[PBEsol] LiCaN [P42/mmc]: directional harmonic mean hole mass ⟨1/m_h*⟩⁻¹ = 0.593 mₑ, VRH shear modulus G = 40.08 GPa, Young's modulus E in the Hill approximation = 100.8 GPa, second-order elastic constant C11 = 151.7 GPa, second-order elastic constant C12 = 30.11 GPa